DFT results

Task: estimate the GGA-PBEsol result for neutral antisite Zr on the Hf sublattice (site 2 of 2) in ordered Hf0.8Zr0.2N (space group R-3m) (30-atom supercell).
Answer: near-Fermi-level density of states (DOS, window half-width ≈ 0.4 eV) 0.307 states/eV per atom

Q: What does r²SCAN give for a neutral Ru-site vacancy (next to 8 Ru and 6 Si) in Ru5Si3 (space group Pbam) (32-atom supercell)?
A: The near-Fermi-level density of states (DOS, window half-width ≈ 0.4 eV) is 0.646 states/eV per atom.

Task: estimate the PBE+D3(BJ) result for TaMoS2Se2 (space group P3m1) ((0001) biaxial strain, ε∥ = -1.5%).
Answer: near-Fermi-level density of states (DOS, window half-width ≈ 0.4 eV) 0.359 states/eV per atom

Q: What does GGA-PBE give for a substitutional W impurity at the Ti site in ordered Hf0.25Zr0.25Ti0.5Si2 (space group Cm) (1 out of 4)?
A: The near-Fermi-level density of states (DOS, window half-width ≈ 0.4 eV) is 0.369 states/eV per atom.

Q: What does GGA-PBEsol give for a substitutional Fe impurity at the Rh site in shandite Rh3Sn2S2 (dopant: Fe, 16.7%) (remark: doubtful)?
A: The near-Fermi-level density of states (DOS, window half-width ≈ 0.4 eV) is 0.462 states/eV per atom.

Q: What does GGA-PBE give for a neutral Sn-site vacancy in GeSi3C3Sn (space group Pmm2) (32-atom supercell)?
A: The near-Fermi-level density of states (DOS, window half-width ≈ 0.4 eV) is 0.152 states/eV per atom.

Task: estimate the GGA-PBEsol result for a substitutional Bi impurity at the Ge site in ordered Si0.5Ge0.25Sn0.25 (space group R3m) (1 out of 7) (remark: doubtful).
Answer: near-Fermi-level density of states (DOS, window half-width ≈ 0.4 eV) 0.185 states/eV per atom

Q: What does SCAN give for ordered Sn0.5Si0.125Ge0.375 (space group P3m1)?
A: The near-Fermi-level density of states (DOS, window half-width ≈ 0.4 eV) is 0.120 states/eV per atom.

Q: What does r²SCAN give for a neutral Bi-site vacancy in Nb6BiSb (space group Pm-3) (32-atom supercell)?
A: The near-Fermi-level density of states (DOS, window half-width ≈ 0.4 eV) is 0.786 states/eV per atom.

Q: What does GGA-PBE give for a neutral Ag vacancy in Ta2AgAl5 (space group P4/mmm) (32-atom cell)?
A: The near-Fermi-level density of states (DOS, window half-width ≈ 0.4 eV) is 0.573 states/eV per atom.

Task: estimate the GGA-PBEsol result for elemental selenium (space group Pm-3m).
Answer: near-Fermi-level density of states (DOS, window half-width ≈ 0.4 eV) 0.500 states/eV per atom

Q: What does GGA-PBE give for Hf3NbO8 (space group Pmm2) (remark: doubtful)?
A: The near-Fermi-level density of states (DOS, window half-width ≈ 0.4 eV) is 0.303 states/eV per atom.